Calculations on Ba4Cd21Te5 (P321, No. 150) with r²SCAN+rVV10 yield a mass per unit volume of 6.94 g/cc, a decomposition energy ΔE_d (compound minus competing phases) of 49 meV atom⁻¹, an atomization energy per atom of 2.20 eV per atom and a density of states at the Fermi level of 0.18 per eV per atom.
With r²SCAN+rVV10, we obtain for NaScO2 (Fd-3m, No. 227) a mass per unit volume of 3.65 g/cc, a decomposition energy ΔE_d (compound minus competing phases) of 12 meV atom⁻¹ and an atomization energy per atom of 5.91 eV per atom.
With DFT-HSE06, we obtain for YTiSbO6 (P312) a cell volume per atom of 12.4 Å^3/atom.
With DFT-r2SCAN, we obtain for MoRh2Al2Ge3 (P-1, No. 2) a net magnetization of 0.00 Bohr magnetons per atom.
Calculations on cesium tin fluoride (CsSnF3) (R3m, No. 160) with DFT-HSE06 yield a calculated minimum direct band gap of 3.95 eV.
With r²SCAN+rVV10, we obtain for CdAlSbSe (Pmn21) a smallest principal value of the conduction-band effective mass tensor of 0.11 mₑ, a maximum directional electron effective mass of 0.13 mₑ, an electron effective mass for density of states calculations of 0.12 mₑ, an energy of the next band above the CBM at the same k-point, relative to the CBM of 0.81 eV, a minimum interband spacing to the next-higher band over near-edge electron states of 0.72 eV and a smallest principal effective mass of holes of 0.13 mₑ.
Calculations on barium bromide (BaBr2) (P-3m1, No. 164) with DFT-HSE06 yield a calculated minimum direct band gap of 5.45 eV.
With r²SCAN+rVV10, we obtain for LiYI3 (P6322) a net magnetization of 0.00 Bohr magnetons per atom.
With DFT-HSE06, we obtain for Li3BiBr6 (R3) a calculated minimum direct band gap of 4.30 eV.
Calculations on VReO6 (Pm, No. 6) with DFT-r2SCAN yield a mass per unit volume of 5.34 g/cc and an atomization energy per atom of 5.58 eV per atom.
Calculations on Li2AgSb (F-43m) with r²SCAN with spin-orbit coupling yield a r2SCAN spin splitting at the conduction band minimum of 0.000 meV, a VB-edge spin splitting Δ_v from r2SCAN of 1 meV, a r2SCAN valence-band split-off energy of 0.520 eV, a r²SCAN linear spin-splitting constant α_CBM of 0.00 eV Å and a valence-band-edge valley splitting calculated with r²SCAN of 0.000 meV.
With DFT-r2SCAN, we obtain for YThPb6 (Fm-3m) a formation energy of -0.35 eV per atom.
Calculations on Cs2BiReO6 (Cm, No. 8) with DFT-r2SCAN yield a formation energy of -1.66 eV per atom.
Calculations on YCoBC (P4/nmm, No. 129) with DFT-r2SCAN yield a mass per unit volume of 5.85 g/cc, an atomization energy per atom of 6.10 eV per atom and a density of states at the Fermi level of 0.52 per eV per atom.
With r²SCAN+rVV10, we obtain for Sc2MoO6 (P-31m, No. 162) a mass per unit volume of 4.65 g/cc, a decomposition energy ΔE_d (compound minus competing phases) of 123 meV atom⁻¹ and an atomization energy per atom of 6.51 eV per atom.
With r²SCAN's bands with HSE06's correction to the gap (with spin-orbit coupling), we obtain for KAuTe (Cmcm, No. 63) (temperature: 600, doping: 20) a calculated band gap (+) or band overlap (−) with spin–orbit coupling of 1.23 eV.
Calculations on Rb2Hg3PbBi4 (P4mm) with r²SCAN, for the best-conducting or the mean polarisation (remark: above a zero of ε1 at 2.08 eV that is too damped to count) yield a lowest plasmon energy (best-conducting or mean polarization) of 10.12 eV.
With DFT-r2SCAN, we obtain for SrMgTaN3 (Cc, No. 9) a cell volume per atom of 15.8 Å^3/atom.
Experimentally, Ge3N4 (Fd-3m) has a density of 6.57 g/cm³ (γ, spinel). Calculations on γ-germanium nitride with DFT-r2SCAN yield a mass per unit volume of 6.56 g/cc, a decomposition energy ΔE_d (compound minus competing phases) of 108 meV atom⁻¹ and an atomization energy per atom of 4.46 eV per atom.
Experimentally, Ca3P2 (phase not stated) has a formation enthalpy of -506.3 kJ/mol (298 K). With DFT-r2SCAN, we obtain for calcium phosphide (Ca3P2) (C2/m, No. 12) a formation energy of -1.33 eV per atom.
Calculations on LaOsSi3 (I4mm, No. 107) with DFT-r2SCAN yield a cell volume per atom of 18.4 Å^3/atom.
Calculations on RbSb(CO3)F2 (P1) with DFT-r2SCAN yield a calculated minimum direct band gap of 4.73 eV.
With optB86b-vdW, we obtain for MgHg2Se3 (P3m1, No. 156) a formation energy of -0.50 eV per atom.
With r²SCAN, on the structure from r²SCAN, of the electrons alone, at long wavelengths, we obtain for LiPa7As4S12 (P1) a refractive index from the r2SCAN meta-GGA of 3.649 and a r²SCAN-calculated refractive index anisotropy Δn of 0.247.
With rev-vdW-DF2, we obtain for germanium dichloride (GeCl2) (Pnma, No. 62) a formation energy of -0.95 eV per atom.
With DFT-HSE06, we obtain for Zn2AlSbTe2 (Imm2) a calculated VBM–CBM gap of 2.25 eV.
Experimentally, KHS (B22, R-3m) has a density of 1.71 g/cm³. Calculations on potassium hydrosulfide (KHS) (P21/m, No. 11) with r²SCAN+rVV10 yield a mass per unit volume of 1.78 g/cc, a decomposition energy ΔE_d (compound minus competing phases) of -173 meV atom⁻¹ and an atomization energy per atom of 3.03 eV per atom.
With DFT-r2SCAN, we obtain for skutterudite LaOs4Sb12 a mass per unit volume of 9.54 g/cc, a decomposition energy ΔE_d (compound minus competing phases) of -32 meV atom⁻¹, an atomization energy per atom of 4.20 eV per atom and a density of states at the Fermi level of 0.58 per eV per atom.
With rev-vdW-DF2, we obtain for BiIrTe (Pca21, No. 29) a net magnetization of 0.00 Bohr magnetons per atom.
With r²SCAN+D4, we obtain for ordered W0.5Mo0.5SeS (P-6m2, No. 187) (remark: or more) a maximum directional electron effective mass of 50 mₑ.
Calculations on Rb2Te7 (P4/m, No. 83) with r²SCAN+rVV10 yield a middle principal plasma frequency normalised by the highest of 1.
Calculations on PtZnSn (F-43m, No. 216) with r²SCAN+rVV10, from the optical spectrum yield a Drude plasma frequency of 8.18 eV.